Formula  System  Functional  Remark  Result
TiN (100), bare  reaction GaMe3 → GaMe2* + Me* (GaMe3 = trimethylgallium) at a full inhibitor layer of aniline (bound by aniline → C6H6N* + ½ H2; 4.5 per nm²), 1.78 nm² cell, gas at 10 Pa  transition-state theory on optB88-vdW//r2SCAN+rVV10  not checked against measurements; from a constrained structure, not a true saddle; the product can fall back, so it assumes a further step that takes 1 s; with estimated vibrations  lg(r_net / s⁻¹) per site, competing pathways excluded, T = 150 °C -30.7; lg(r_net / s⁻¹) per site, competing pathways excluded, T = 250 °C -27.7; lg(r_net / s⁻¹) per site, competing pathways excluded, T = 350 °C -25.7
clean (110) surface of tungsten  reaction [C6H6N]* + TaCl5 → Cl* + [C6H6N]TaCl4* at a full inhibitor layer of aniline (bound by aniline → C6H6N* + ½ H2; 2.7 per nm²), 1.48 nm² cell  r2SCAN+rVV10  not checked against measurements  ΔE_r for forming the adsorbed products from the non-interacting reactants -1.45 eV
aminated (001) facet of monoclinic HfO₂ with bridge sites occupied by NH₂ at 3.8 groups/nm² and OH at 3.8 groups/nm²  reaction Ru(tmm)(CO)3 → Ru(tmm)(CO)2* + CO (Ru(tmm)(CO)3 = tricarbonyl(trimethylenemethane)ruthenium), 1.06 nm² cell  ωB97M-V//r2SCAN+rVV10  r2SCAN+rVV10 missed its lab check on barriers; a lower path may exist; the slab has a lower form  apparent barrier (transition state vs. separated reactants) 0.77 eV
clean (0001) surface of ruthenium  reaction [C5H6O2]H* + Hf(NEtMe)4 → [C5H6O2]Hf(NEtMe)3* + HNEtMe (Hf(NEtMe)4 = tetrakis(ethylmethylamido)hafnium) at a full inhibitor layer of acetylacetone (enol) (bound by Hacac → C5H7O2* + ½ H2; 2.5 per nm²), 1.57 nm² cell, gas at 10 Pa  transition-state theory on optB88-vdW//r2SCAN+rVV10  not checked against measurements; with estimated vibrations  log10 k in s⁻¹ for the product desorption step at 250 °C 11.2
α-cristobalite SiO₂(101) surface with a single-silanol density of 4.9 nm⁻²  reaction O-[C3H9Si]* + MoCl5 → O-MoCl4* + [C3H9Si]Cl at a full inhibitor layer of (dimethylamino)trimethylsilane (bound by SiMe3(NMe2) + H* → SiC3H9* + C2H7N; 2.5 per nm²), 1.63 nm² cell  r2SCAN+rVV10  -  q_Bader of the reacting O atom at the transition state -1.44 e; q_Bader of the reacting Si atom at the transition state 2.81 e; q_Bader of the reacting Mo atom at the transition state 2.19 e; q_Bader of the reacting Cl atom at the transition state -0.50 e